Simulation summary

## F/Ir(100) adlayer system with atomic F, 1.19 nm² of surface per periodic cell
rev-vdW-DF2 results
Φ(θ = 7.6 nm⁻²): 6.73 eV
mean Bader charge per adsorbate at 7.6 per nm²: -0.55 e
Φ(θ = 10.1 nm⁻²): 6.86 eV
mean Bader charge per adsorbate at 10.1 per nm²: -0.54 e
Φ(θ = 13.4 nm⁻²): 7.93 eV
mean Bader charge per adsorbate at 13.4 per nm²: -0.49 e

## orthorhombic NiSi (nickel monosilicide) (Pnma), isolated [001] nanowire with a diameter of 1.51 nm, made, Ni$_{42}$Si$_{42}$ per period, 84 atoms in total
RPBE on rescaled r2SCAN geometries results
remark: this method missed its lab check on elements' work functions; partly reconstructed from the ideal cut
WF: 4.48 eV

## cubic Ag (elemental silver) (Fm$\bar{3}$m), isolated [110] nanowire with a diameter of 2.29 nm, made, 69 atoms in one repeat length
PBEsol on rescaled r2SCAN geometries results
remark: this method missed its lab check on elements' work functions
WF: 4.41 eV

## Rh(100) with a 1,5-cyclooctadiene adlayer, 1.82 nm² cell, cod: 1,5-cyclooctadiene
rev-vdW-DF2 results
remark: a forced packing, past saturation
Φ(θ = 4.4 nm⁻²): 3.93 eV
mean Bader charge per adsorbate at 4.4 per nm²: -0.18 e
Φ(θ = 5.0 nm⁻²): 3.83 eV
mean Bader charge per adsorbate at 5.0 per nm²: -0.20 e

## orthorhombic ZrSi$_{2}$ (zirconium disilicide) (Cmcm), isolated [100] nanowire with a diameter of 0.42 nm, made, ZrSi$_{2}$ per period, 3 atoms in total
r²SCAN results
remark: this method missed its lab check on elements' work functions; magnetic here, unlike the bulk, perhaps spuriously
WF: 4.03 eV

## cubic Sc-Al compound ScAl (Pm$\bar{3}$m), isolated [100] nanowire with a diameter of 1.32 nm, made, Al$_{12}$Sc$_{12}$ per period, 24 atoms in total
RPBE on rescaled r2SCAN geometries results
remark: this method missed its lab check on elements' work functions
WF: 3.46 eV

## CuAl2 (I4/mcm), free-standing 3.11 nm thick (110) film, 29 atomic layers, both faces Al-terminated and cut 1.35 Å above the next Al layer, with 4.9 H atoms/nm² adsorbed in an ordered layer on the top face
RPBE on rescaled r2SCAN geometries results
remark: this method missed its lab check on elements' work functions
average work function of the top and bottom surfaces: 4.23 eV

## hexagonal Pd$_{2}$Si (palladium silicide) (P$\bar{6}$2m), unsupported 1.25-nm-thick nanosheet with (0001) faces, made, 7 atomic planes, top and bottom Pd/Si-terminated and truncated 1.75 Å above the next Pd/Si plane
RPBE on rescaled r2SCAN geometries results
remark: this method missed its lab check on elements' work functions
WF: 4.29 eV